Crystal & Space group & System & Method & Result \\
\hline
half-Heusler YNiBi & F$\bar{4}$3m & - & PBEsol & lowest optical phonon at the zone centre (negative if imaginary) 152.5 cm⁻¹ \\
LuZn3PAs2 & P-6m2 & -1% uniaxial strain along [0001] & PET-OMAD-S (machine-learned potential) & volume 24.3 Å³/atom \\
orthorhombic MnFePtNi & Pmmm & - & PBE & density of states within about 0.2 eV of the Fermi level 1.021 states/eV per atom; mean Fermi velocity 3.058 10⁵ m/s; spin polarisation near the Fermi level -49.86 %; largest spin moment on one atom 3.329 μB \\
rhombohedral Hf$_2$CN & R$\bar{3}$m & biaxially strained by +3% in the (11$\bar{2}$0) plane, cell otherwise fixed & LDA & density of states within about 0.2 eV of the Fermi level 0.246 states/eV per atom; mean Fermi velocity 8.423 10⁵ m/s \\
rhombohedral BiOF & R$\bar{3}$m & (0001) biaxial strain, ε = -3.6% & PBEsol & static dielectric constant 26.0 \\
TaCu & C2/m & -0.5% uniaxial strain along [100] & PBEsol & calculated band gap 0.00 eV \\
trigonal ZrNb$_2$CN$_2$ & P3m1 & - & PET-OMAD-S (machine-learned potential) & shear modulus (Hill average) 131.4 GPa; Young's modulus (Hill average) 338.4 GPa; elastic constant C11 432.8 GPa; elastic constant C12 151.7 GPa; elastic constant C13 209.0 GPa; elastic constant C33 381.9 GPa \\
ZrTaCSi & R3m & - & PET-OMat-S (machine-learned potential) & bulk modulus 166 GPa \\